Calculated properties

According to r²SCAN, O substituting for P (site 1 of 2) in Al2PN (space group Cm) (1 in 9) has a total spin moment ms of the cell of 0.989 μ_B and a maximum atom-resolved spin moment of 0.128 μ_B. At the r2SCAN+D3(BJ) level, a sodium dopant on a calcium site (Na_{Ca}) in PbFCl-type calcium hydride chloride (space group P4/nmm) (1 in 8) shows a total spin moment ms of the cell of 1 μ_B and a maximum atom-resolved spin moment of 0.117 μ_B. According to GGA-PBEsol, a manganese dopant on a chromium site (Mn_{Cr}) in NaCrSe2 (space group P-3m1) (1 in 9) has a total spin moment ms of the cell of 28 μ_B and a maximum atom-resolved spin moment of 3.792 μ_B. According to HLE17, the neutral hydrogen interstitial (H_{i}) in Rb2KNbO4 (space group I-42m) (32-atom cell) (remark: doubtful) has a total spin moment ms of the cell of 1 μ_B. At the r²SCAN level, a neutral thallium monovacancy (V_{Tl}) in Li2TlAlSe4 (space group I-4) (40-atom cell) shows a total spin moment ms of the cell of 1 μ_B and a maximum atom-resolved spin moment of 0.268 μ_B. According to GGA-PBEsol, a gallium dopant on a cadmium site (Ga_{Cd}) (site 2 of 2) in MgCd2Zn3Se6 (space group Cm) (1 in 6) (remark: doubtful) has a total spin moment ms of the cell of 0.500 μ_B and a maximum atom-resolved spin moment of 0.112 μ_B. At the DFT-LDA level, a neutral P vacancy (next to 3 Al and 1 In) in InAlPAs (space group P1) (32-atom cell) (remark: doubtful: the moment doesn't fit the electron count, so bands are partly filled on this k-mesh) shows a total spin moment ms of the cell of 0.825 μ_B and a maximum atom-resolved spin moment of 0.076 μ_B. According to GGA-PBEsol, a phosphorus dopant on an oxygen site (P_{O}) (next to 5 Li and 1 U) in Li4UO5 (space group I4/m) (1 in 20) has a total spin moment ms of the cell of 1 μ_B and a maximum atom-resolved spin moment of 0.341 μ_B.